Calculated properties

| Formula | Symmetry | Case | experiment | Method | ε_s |
|---|---|---|---|---|---|
| K2ClBr | P4/mmm | at 1.5 GPa | - | PBE | 5.0 |
| MoO3 | Ama2 | - | MoO3 (Pnma): static permittivity 35 (298 K) | PBE+D3(BJ) | 10.3 |